Calculated properties

transition-state theory on r2SCAN+rVV10 (no better than guessing on published processes) predicts that the initial uptake of tricarbonyl(1,3-cyclohexadiene)ruthenium with no inhibitor on bare W(110) vs. a-SiO$_2$ (4.1 OH/nm²) (precursor at 10 Pa) (remark: this method missed its lab check on sticking probabilities; first steps on ideal surfaces, not a film's selectivity; one patch of a glass that a learned potential made; the limits are for a further step that takes 1 s or no time; the slab has a lower form; this approach missed its lab check on selectivity; uptake on SiO2 may be too low; uptake on W(110) may be too high) has a lower bound on the base-10 logarithm of the uptake rate on W(110) relative to SiO$_2$ at 150 °C of 4.6, a lower bound on the base-10 logarithm of the uptake rate on W(110) relative to SiO$_2$ at 250 °C of 4.8, a lower bound on the base-10 logarithm of the uptake rate on W(110) relative to SiO$_2$ at 350 °C of 4.9, an upper limit of log10(R_W(110)/R_SiO$_2$) for uptake at 150 °C of 12.4, an upper limit of log10(R_W(110)/R_SiO$_2$) for uptake at 250 °C of 13.5 and an upper limit of log10(R_W(110)/R_SiO$_2$) for uptake at 350 °C of 12.0.